Simulation summary

Compound & Symmetry & Case & Functional & NQCC of ¹¹⁵In [MHz] & ∫(ρ↑ − ρ↓) dV over the atom's Voronoi cell [electrons] \\
\hline
bixbyite indium oxide & Ia-3 & Mo–Al defect pair (Mo_In–Al_In), charge +1, spin 1, on the In site with 6 O at a mean 2.18 Å and the In site with 6 O at a mean 2.19 Å, about C1 symmetry, nucleus: In with 6 O at 2.16 to 2.28 Å, 3.38 Å from the atom with the most spin & r2SCAN on HSE06 geometries & 170 & 0.013 \\